DFT-r2SCAN run on F_i defect in amorphous In-Ga-Zn oxide, cation ratio In:Ga:Zn = 1:3:6, site occupied as fluoride at defect charge -1, F bound 1.99 Å from Ga and 2.18 Å from Zn, electron chemical potential at the CBM, ½F₂ reference state (remark: a learned potential made the glass; not checked against measurements; one site in one model) finished: E^f (q = -1) = -3.52 eV
HISS run on O vacancy holding two H in amorphous In-Zn oxide (In:Zn = 2:1), mean over sites, Fermi level at the conduction band minimum, against ½O₂ and ½H₂ (remark: a learned potential made the glass; not checked against measurements) finished: E^f (q = +2) = 2.21 eV, E^f (q = 0) = 3.52 eV
optB88-vdW//rev-vdW-DF2 run on Co(0001) with adsorbed CH₂CNHCH₂ (remark: the same calculation in rev-vdW-DF2 missed its lab check) finished: ΔEf (vs. CH₄(g), NH₃(g), H₂(g)) = 3.29 eV
HSE06 (relaxed in HSE06) run on F_O defect in amorphous InGaZnO₄, host O site (original neighbors: Ga 1.81 Å, Zn 2.00 Å, In 2.10 Å), Fermi level: CBM, references: 1/2 F₂, 1/2 O₂ (remark: a learned potential made the glass; not checked against measurements; one site in one model) finished: E^f (q = +1) = -0.78 eV
HSE06 (relaxed in HSE06) run on amorphous indium zinc oxide (In:Zn = 1:3 in atomic ratio) with interstitial oxygen, at a site where it rests at charge 0 as a peroxide ion, with O bonded to Zn at 1.95 Å, In at 2.21 Å, and O bonded to Zn at 1.95 Å, Zn at 2.06 Å, Fermi level at the conduction band minimum, against ½O2 (remark: a learned potential made the glass; not checked against measurements, and a related check on crystals missed; one site in one model; includes a lasting rearrangement of the glass) finished: E^f (q = -1) = 0.94 eV, E^f (q = -2) = -0.12 eV
rev-vdW-DF2 run on Cp adsorbed on Al-terminated θ-CuAl2(001) precovered with 10.9 Al per nm², simulation cell of 1.46 nm² in the surface plane (remark: this method missed its lab check on clean surfaces) finished: ΔE_form (ref. CH₄(g) and H₂(g)) = 4.97 eV, shift in adsorption energy vs. the clean surface (positive if weaker) = -0.02 eV
r2SCAN+rVV10//rev-vdW-DF2 run on SiN(C(CH3)(NCH3))(CH3) adsorbed on Ru/Si-terminated CsCl-type RuSi(110) (remark: the same calculation in rev-vdW-DF2 missed its lab check) finished: E_f (vs. CH₄(g), NH₃(g), SiH₄(g), H₂(g)) = 3.58 eV
r2SCAN+rVV10//rev-vdW-DF2 run on Mo((CH3)3CN)Cl adsorbed on Mo(110) (remark: the same calculation in rev-vdW-DF2 missed its lab check) finished: formation energy E_f with respect to solid molybdenum and gaseous CH₄, NH₃, HCl and H₂ = 0.11 eV